DFT results

gas-phase dissociative electron attachment e⁻ + SnH2(iPr) → SnH2 + iPr⁻
functional: r2SCAN-D4//ωB97X-D3(BJ)
remark: not checked against measurements
0 K thermochemical threshold energy: 1.76 eV

TaCl5 on N-terminated ε-TaN(10-11)
functional: RPBE//rev-vdW-DF2
remark: the same calculation in rev-vdW-DF2 missed its lab check on binding energies
harmonic ΔG_ads at 200 °C, 10 Pa: -0.83 eV
harmonic ΔG_ads at 300 °C, 10 Pa: -0.55 eV
harmonic ΔG_ads at 400 °C, 10 Pa: -0.28 eV